AgBi3S5 [C2/m], (11-1) surface, ending in S over BiS, from the bulk band edges by DFT-HSE06 → conduction band minimum below the vacuum level 4.11 eV
cubic TiPbO₃, (2 1 1) surface, terminated by half a plane of O over PbTiO, from the bulk band edges by DFT-r2SCAN → conduction band minimum below the vacuum level 4.29 eV
V₃K₂O₈ [P4bm, no. 100], (1 0 0) surface, terminated by O over K, from the bulk band edges by r2SCAN+U → conduction band minimum below the vacuum level 3.57 eV
V₂ZnO₆ [Pbcn, no. 60], (3 1 0) surface, terminated by 3 O over ZnV₂, from the bulk band edges by DFT-HSE06 → conduction band minimum below the vacuum level 5.83 eV